Simulation summary

monoclinic NbScO₄ (space group C2/c, #15); WC (remark: doubtful: it includes the strain energy of another functional's geometry); energy relative to the P-4m2 structure -87.09 meV/atom